rhombohedral Al2ZrB6 (#166); r2SCAN meta-GGA; volume 9.3 Å³ per atom